r2SCAN gives BaCaSn (space group F-43m) a net spin moment of 0.00 Bohr magnetons per atom.

the free ion's multiplets predicts that ordered UAs0.5P0.5 (space group R-3m, no. 166) has a μ_eff (free f ion, 300 K) of 3.7 μB.

r2SCAN gives Cu2O5As (space group C2/m, no. 12) a formation energy of -0.91 eV per atom.

r2SCANh predicts that Au5Li3Na8O8 (space group Pm, no. 6) has a volume of 16.0 A^3/atom.

r2SCAN+rVV10 predicts that MnCa4Se5 (space group R-3m, no. 166) has a formation energy of -2.03 eV per atom.

r2SCAN+rVV10 predicts that MnAgCl3 (space group Cmc21, no. 36) has a ρ_calc of 3.90 g cm⁻³, an energy above the lowest-energy combination of other phases of 68 meV atom⁻¹ and an atomisation energy per atom of 3.32 eV per atom.

r2SCAN gives RbBiF6 (rubidium hexafluorobismuthate) (space group P43, no. 78) a net spin moment of 0.00 Bohr magnetons per atom.

r2SCAN predicts that TaLa3O4N2 (space group Pc, no. 7) has a formation energy of -2.85 eV per atom.